Calculations on orthorhombic AlCu4O6V in F222 with GGA-PBE yield a volume of 10 Å3/atom.
With MACE-MPA-0 (machine-learned potential), we obtain for orthorhombic Mg5S6Zn in Cmmm a Hill-averaged shear modulus G_H of 46.75 GPa, a Young's modulus (Voigt–Reuss–Hill average) of 115.4 GPa, a Poisson's ratio (Voigt–Reuss–Hill average) of 0.234, a longitudinal acoustic velocity (polycrystalline average) of 6.714 km/s, a shear sound speed (polycrystalline) of 3.955 km/s and a Debye temperature Θ_D from the average sound velocity of 502.0 K.
Calculations on tetragonal FeNi6Pt in P4/mmm ([110], [001] shear strain component = +3.6%) with revPBE yield a DOS within ~0.2 eV of E_F of 1.176 states/eV per atom, a spin polarisation near the Fermi level of -65.45 % and a largest local magnetic moment (spin contribution) of 2.904 μ_B.
With r2SCAN+rVV10, we obtain for cubic strontium hafnium oxide in Pm-3m (remark: doubtful: it includes the strain energy of another functional's geometry) a relative energy vs. the Cmcm polymorph of 29.47 meV/atom.